As5 Li11 Si6 Te22 (space group C2), gap: HSE06, wavelength: 589, thickness: 30 by r2SCAN+rVV10 with independent particles and HSE06's gap, where absorption reaches 1 per μm (remark: by direct transitions alone, 0.23 eV above the indirect gap) → absorption onset (α = 1 μm⁻¹) 1.65 eV
Ca1 O6 Ti2 Zn1 (space group P42/nmc) by r2SCAN with independent particles and HSE06's gap, where absorption reaches 1 per μm (remark: 0.31 eV above the gap) → absorption onset (α = 1 μm⁻¹) 3.77 eV
Ag3 B6 I1 O10 (space group R3m), gap: HSE06, wavelength: 532, thickness: 500 by r2SCAN with independent particles and HSE06's gap, where absorption reaches 1 per μm (remark: by direct transitions alone, 0.72 eV above the indirect gap) → absorption onset (α = 1 μm⁻¹) 4.25 eV
Ag1 Li1 O4 S1 (space group I-4) by an independent-particle absorption spectrum (r2SCAN+rVV10, shifted to HSE06's gap) (remark: by direct transitions alone, 1.08 eV above the indirect gap) → absorption onset (α = 1 μm⁻¹) 5.63 eV
BaTeO3 (barium tellurite) (space group P21/m) by r2SCAN with independent particles and HSE06's gap, where absorption reaches 1 per μm → absorption onset (α = 1 μm⁻¹) 3.91 eV
I1 S1 Sc1 (space group Pmmn) by an independent-particle absorption spectrum (r2SCAN+D4, shifted to HSE06's gap) (remark: by direct transitions alone, 0.19 eV above the indirect gap) → absorption onset (α = 1 μm⁻¹) 2.89 eV
K1 Sb1 Sn1 (space group P63mc) by r2SCAN+rVV10 with independent particles and HSE06's gap, where absorption reaches 1 per μm → absorption onset (α = 1 μm⁻¹) 1.35 eV
rhombohedral graphitic C3N4 (space group R3m) by r2SCAN+rVV10 with independent particles and HSE06's gap, where absorption reaches 1 per μm (remark: 0.55 eV above the gap) → absorption onset (α = 1 μm⁻¹) 3.35 eV